Simulation summary

SrAg4 [I4/mmm] by DFT (LDA) (remark: doubtful: it includes the strain energy of another functional's geometry) -> formation energy per atom -0.1 eV atom⁻¹